DFT results

HSE predicts that a Ca substitutional on Al paired with a Ti substitutional on Al in wurtzite AlN in P6₃mc, No. 186 (charge +1, spin 1/2, about C1 symmetry, nucleus: Al with 4 N at 1.85 to 1.90 Å, 1.9 Å from the atom with the most spin, the higher in isotropic coupling's size of 2 such) (remark: the isotropic part lacks core polarization) has an isotropic component of the aluminum-27 hyperfine interaction of -28.6 MHz and a ²⁷Al anisotropic hyperfine constant b (A∥ = a + 2b) of 0.87 MHz. HSE06-D3(BJ)//r2SCAN+rVV10 predicts that the ligand transfer O* + CF4 → O-CF3* + F*, which hands F to a top Sn atom (originally bonded to 5 O) on bare rutile SnO2(110) (1.29 nm² cell) (remark: not checked against measurements; sensitive to the slab's thickness) has an E(TS) − E(adsorbed state) of 2.09 eV, a TS energy relative to separated reactants of 1.78 eV, an activation barrier in the reverse direction of 3.68 eV and an overall barrier (largest rise from any state to a later one) of 2.09 eV. BEEF-vdW on rev-vdW-DF2 geometries gives an ordered monolayer of the sulfonic acid C8H18O3S (R-SO3H → RSO3* + ½ H2, R = octyl) on (111) face of bare nickel (4.81 molecules per nm², 1 per cell) (remark: this kind of calculation missed its lab check; such changes were mostly too negative) an overlayer-induced change in work function ΔW of -0.45 eV. r2SCAN+rVV10//rev-vdW-DF2 gives Rh(CH₂CHCH₂)₃* → Rh(CH₂CHCH₂)₂* + CH₂CHCH₂* on Rh(111) precovered with 3.8 I atoms/nm² (1.57 nm² cell) (remark: this method puts whole depositions too far uphill; the slab's lower magnetic state isn't used) a ΔE_rxn (species adsorbed separately) of -2.10 eV. r²SCAN gives the near-interface V_Si-2H complex at SiO₂ on Si(001), model 2 (2.7 Å into the Si from interface 1) (remark: one site in one model; includes a wider rearrangement of the stack; not checked against measurements) a defect passivation energy with chemical potentials set by H₂ molecules (Fermi energy at Si midgap, negative if exothermic) of -1.45 eV. r²SCAN gives an O vacancy near the interface of orthorhombic HfO₂(100) on amorphous SiO₂ (4.5 Å into the orthorhombic HfO2 from interface 1, at a site bonded to 3 Hf) (remark: one site in one model; a nearby site is lower; a lower state of another sort isn't counted; the same calculation in HSE06 missed its lab check) an effective correlation energy U_eff at charge state +1 of 0.49 eV. r²SCAN predicts that chlorine trapped by the silicon vacancy in IrSi in Pnma, No. 62 (Cl next to 6 Ir and 2 Si, including the vacancy's formation, Cl taken from Cl2 gas, removed Si referred to the pure element) (remark: not checked against measurements) has a dissolution energy neglecting zero-point vibrations of 3.74 eV and a zero-point-corrected energy of solution ΔE_sol of 3.76 eV. r2SCAN+rVV10 predicts that the etch step (*C)CH3 + H(g) → *C• + CH4(g) (H• breaking the last C-C back bond; once the site has reacted with 2 H2) on diamond(100)-(2×1):H, one H on each dimer atom (1.01 nm² cell) has a q_Bader(H, reacting atom) at the TS of -0.08 e. GGA-PBEsol gives substitutional N paired with substitutional Sn in diamond-cubic Ge (at the measured lattice, charge +1, C3v symmetry) a N–Ge separation averaged over 3 neighbours of the defect's nitrogen atom (64-site supercell, single-k-point sampling) of 2.097 Å. PW6B95-D3(BJ)//ωB97X-D3(BJ) gives the gas-phase abstraction Co(acac)2 + OH → Co(CH3C(O)CHC(CH2)O)(acac) + H2O (acac: acetylacetonate) (remark: the same calculation in ωB97M-V missed its lab check on transition metals' reaction enthalpies) an enthalpy of reaction at 298 K of -100.7 kJ/mol. r²SCAN predicts that an O atom (bonded to 2 In and 2 Zn; 2.80 Å from the defect) at an O vacancy with one H 2.7 Å away (charge -1; as H on metal; the missing O was bonded to 1 In and 3 Zn; the metals nearest to the vacant site are Zn at 1.6 Å, Zn at 1.8 Å, In at 2.0 Å, Zn at 2.2 Å and Zn at 3.1 Å) in amorphous In-Ga-Zn oxide (In:Ga:Zn = 5:1:6) (remark: such values missed their lab check; a learned potential made the glass; it may ionize in a larger cell; metals trap two of the electrons, and in HSE06 such forms are almost never as stable as charge +1) has a ¹⁷O quadrupole coupling C_Q (eQV_zz/h) of -3.13 MHz and an asymmetry parameter of the nuclear quadrupole interaction of 0.79. HSE gives an Y substitutional on Hf paired with a Zr substitutional on Hf in HfO₂ in Pca2₁, No. 29 (charge 0, spin 1/2, about C1 symmetry, nucleus: O with 2 Hf at 2.02 to 2.13 Å and 1 Y at 2.43 Å, 2.35 Å from the atom with the most spin) (remark: the electron may be partly the host's own) a ¹⁷O principal hyperfine coupling constant (smallest in magnitude) of 16.0 MHz, an intermediate-magnitude principal value of the ¹⁷O hyperfine tensor of 17.2 MHz, a principal component of A(¹⁷O) with the largest absolute value of -157 MHz and a core spin-polarisation contribution to A_iso(¹⁷O) of 49.8 MHz. RPBE predicts that one Al adatom on strained Pt(111) (εxx = εyy = +1.5%) (remark: not checked against measurements) has a hopping barrier along the easiest diffusion direction of 0.231 eV. ωB97M-V/C-PCM//B3LYP-D4 gives H₃O⁺-assisted cleavage of the Ge–Si bond by HF in water for the GeH(SiH₃)₂-SiH₃ cluster model of SiGe (3 further explicit waters, etchant at 1 mol/L, its parts already together, dissociative path) (remark: this method missed its lab check; the change with temperature is unreliable; ωB97M-V's barriers for Ge and SiGe are far above those from measured etch rates) a common logarithm of the transition-state theory (TST) rate per bond per second with 1 molar pre-associated etchant at 80 °C of -16.9. RPBE//rev-vdW-DF2 gives the decomposition of surface-bound MoCl₅ to surface-bound MoCl₄ and Cl on Mo(321) already carrying 7.2 Cl adatoms per nm² (1.11 nm² cell) (remark: the layer rearranges into a higher form than its reference, and a lower one may exist; an adsorbed state may be short-lived; it may split as it lands; the barrier may be too high, as the path starts above the reactants' lowest state; no saddle was found on the path) a proposed-path peak energy vs. separately adsorbed products of 1.96 eV. TASK on r2SCAN geometries predicts that Ti-substituted Ge (Fd-3m, dopant site fraction 3.12%, dopant density 1.4×10²¹ cm⁻³) (periodic array of neutral dopants, at the undoped r2SCAN lattice, no spin-orbit coupling, conduction band edge taken at L) (remark: not checked against measurements) has a shift of the lowest split CBM level upon doping of 0.045 eV, a CB-edge spectral weight in the lowest split level of 65 %, a doping-induced energy shift of the second level from the bottom of the split CB edge manifold of 0.570 eV and a spectral weight (split conduction band edge, 2nd-lowest level) of 10 %. ωB97M-V//ωB97X-D3(BJ) predicts that the bimolecular gas-phase abstraction step O + Si(CH₃)₄ → Si(CH₂)(CH₃)₃ + OH (remark: this method missed its lab check on activation energies) has an enthalpy of activation at 298 K (triplet pathway, from separated reactants) of 15.9 kJ/mol. r²SCAN predicts that C on O's site in α-Ga2O3 in R-3c (charge -1, 1 unpaired electron) has a smallest eigenvalue of the on-site force-constant matrix of C of 9.9 eV/Å², a middle eigenvalue of the on-site force-constant matrix of C of 21.2 eV/Å² and an on-site force constant of C along the stiffest direction of 27.4 eV/Å². ωB97M-V/SMD//B3LYP-D4 with 12 explicit outer waters gives the aqueous species Cr(NH₃)(H₂O)₅²⁺ (octahedral, quintet) a total intrinsic atomic orbital (IAO) charge on the outer waters of 0.52 e. rev-vdW-DF2 on r2SCAN+rVV10 geometries gives the reaction Si-O + HBr → Si-Br + H-O of one molecule with one Si-O bond in standard-density a-SiO₂ network prepared by the bond-switch technique (at one 1.6 Å bond picked as typical, with the attacked Si bonded to 4 O, and the leaving O to 2 Si at an angle of 147° to the bond) (remark: barely checked against measurements; the glass is a bond-switching model; probably about 0.2 eV too low, to judge by coupled cluster on molecules; the highest of 3 saddles; the attacked bond doesn't fully break; a higher saddle may lie on the way) an energy of the transition state with respect to the separated reactants (free molecule and glass) of 2.08 eV and an Ea (from the molecule's lowest state next to the bond) of 1.95 eV. r2SCAN+rVV10 gives one CH4 molecule in hydrogenated amorphous silicon, with 10% H (modelled as H12Si108) (at one cell's bottleneck, in a ring of 10 Si atoms, centred 2.05 Å from the nearest atom of the undisturbed glass, closest contact H to Si 1.78 Å, at the transition state) (remark: a learned potential made the glass; bonds of the glass change; a lower path may be missing) a 13th highest harmonic eigenfrequency of the guest with the glass immobilised of 380 cm^-1 and a 14th highest harmonic eigenfrequency of the guest with the glass immobilised of 320 cm^-1. harmonic transition-state theory on rev-vdW-DF2 predicts that the reaction Al(C2H5)(EtCp)* → Al(EtCp)* + C2H5* on Al/Ru-terminated RuAl(110) (remark: this method missed its lab check on barriers; an adsorbate's ring lies on the surface, and has nearly left its metal) has a log10(kf/s⁻¹) at 200 °C of 6.8, a log10(kf/s⁻¹) at 300 °C of 7.7 and a log10(kf/s⁻¹) at 400 °C of 8.3. r2SCAN+rVV10 gives (Mg, Ta)-codoped w-GaN with Mg on 16.7% and Ta on 8.33% of cation sites (stress-free, one quasi-random Ga36Mg8Ta4N48 cell, uniform polarization reversal through the layered hexagonal structure) a mean distance moved by the anions relative to the cations of 1.260 Å and an average effective charge carried by an anion during switching of -3.01 e. ωB97X-D3(BJ) gives the ligand redistribution GeH₂Cl₂(g) + AlH₃(g) → GeH₃Cl(g) + AlH₂Cl(g) an entropy change of the reaction at 298 K and 1 bar of 9.2 J/(mol K) and a zero-point energy correction to the reaction enthalpy of 5.0 kJ/mol.